Cd6Se5Te (space group R3) by PET-OMAD-S (machine-learned potential) => heat of formation -0.5 eV per atom
trigonal LiNaO$_{4}$V$_{2}$ (space group P-3m1) by GW (G0W0 from PBE) => calculated electronic band gap 1.4 eV